DFT results

formula & case & functional & remark & oxygen K-edge photoabsorption cross section at peak 1 of 2 [Mb] & σ_peak (O K-edge, 2nd of 2 peaks) [Mb] \\
\hline
amorphous In2O3 & O atom (neighbours In at 2.04 Å (which has 5 O), In at 2.06 Å (6 O), In at 2.09 Å (5 O)), defect-free, quenched sample 2, 1 eV broadening, energy scale calibrated to ZnO's measured peak & r²SCAN with a full core hole & not checked against measurements; a learned potential made the glass & 0.99 & 0.90 \\